Simulation summary

According to B3LYP-D4/C-PCM with no outer waters, CuF2(OH)(H2O)⁻ (aq) (square planar, doublet) has an O–H bond length for the most positively charged H of 0.972 Å, a zero-point vibrational energy (ZPVE) of 105.3 kJ/mol and a coordination number of Cu of 4.
According to B3LYP-D4/C-PCM with no outer waters, the [Ga(C2H7NO)(C2H8NO)(OH)(H2O)2]3+ cation in aqueous media (octahedral, singlet, ligand bound by 2 alcohol OH and 1 amine N, protonated at amine N and coordinated alcohol O ×2; ligand, in any protonation state: ethanolamine) has an O–H bond length for the most positively charged H of 0.974 Å, a zero-point vibrational energy (ZPVE) of 738.2 kJ/mol and a coordination number of Ga of 6.
At the B3LYP-D4/C-PCM with no outer waters level, the [SbCl2(OH)3]²⁻ dianion in the aqueous phase (roughly square pyramidal, singlet) shows an O–H bond length for the most positively charged H of 0.974 Å, a zero-point vibrational energy (ZPVE) of 104.9 kJ/mol and a coordination number of Sb of 5.
At the B3LYP-D4/C-PCM with no outer waters level, HfF5(H2O)2⁻ (aq) (singlet complex with a pentagonal-bipyramidal structure) shows an O–H bond length for the most positively charged H of 0.970 Å, a zero-point vibrational energy (ZPVE) of 150.5 kJ/mol and a coordination number of Hf of 7.
At the B3LYP-D4/C-PCM with no outer waters level, aqueous C6H5O7³⁻ (singlet, protonated at alcohol O; ligand, in any protonation state: citrate) shows an O–H bond length for the most positively charged H of 0.980 Å and a zero-point vibrational energy (ZPVE) of 300.8 kJ/mol.
At the B3LYP-D4/C-PCM with no outer waters level, aqueous [InCl2(H2O)4]⁺ (octahedral, singlet) shows an O–H bond length for the most positively charged H of 0.973 Å, a zero-point vibrational energy (ZPVE) of 262.9 kJ/mol and a coordination number of In of 6.
According to B3LYP-D4/C-PCM with no outer waters, the [RuF3(OH)2(H2O)]²⁻ dianion in the aqueous phase (octahedral coordination, spin doublet) has an O–H bond length for the most positively charged H of 0.972 Å, a zero-point vibrational energy (ZPVE) of 146.9 kJ/mol and a coordination number of Ru of 6.
According to B3LYP-D4/C-PCM with no outer waters, the aqueous [Hf(NO3)(OH)(H2O)5]²⁺ ion (dodecahedral, singlet, ligand bound by 2 O; ligand, in any protonation state: nitrate) has an O–H bond length for the most positively charged H of 0.972 Å, a zero-point vibrational energy (ZPVE) of 403.2 kJ/mol and a coordination number of Hf of 8.
According to B3LYP-D4/C-PCM with no outer waters, Hf(HPO4)(OH)3(H2O)2⁻ (aq) (distorted octahedral, singlet, ligand bound by 1 phosphoryl O, protonated at phosphoryl O; ligand, in any protonation state: phosphate) has an O–H bond length for the most positively charged H of 0.969 Å, a zero-point vibrational energy (ZPVE) of 296.0 kJ/mol and a coordination number of Hf of 6.
At the B3LYP-D4/C-PCM with no outer waters level, the [Sn(HO2)3(OH)3]²⁻ dianion in the aqueous phase (octahedral, singlet, ligand bound by 3 O, protonated at O ×3; ligand, in any protonation state: peroxide) shows an O–H bond length for the most positively charged H of 0.970 Å, a zero-point vibrational energy (ZPVE) of 233.9 kJ/mol and a coordination number of Sn of 6.
At the B3LYP-D4/C-PCM with no outer waters level, aqueous [Y(HO2)3(H2O)3] (roughly capped square antiprismatic, singlet, ligand bound by 3 O and 3 OH, protonated at coordinated O ×3; ligand, in any protonation state: peroxide) shows an O–H bond length for the most positively charged H of 0.970 Å, a zero-point vibrational energy (ZPVE) of 314.5 kJ/mol and a coordination number of Y of 9.
At the B3LYP-D4/C-PCM with no outer waters level, the aqueous [IrCl2(H2O)4]²⁺ ion (octahedral coordination, spin doublet) shows an O–H bond length for the most positively charged H of 0.976 Å, a zero-point vibrational energy (ZPVE) of 282.8 kJ/mol and a coordination number of Ir of 6.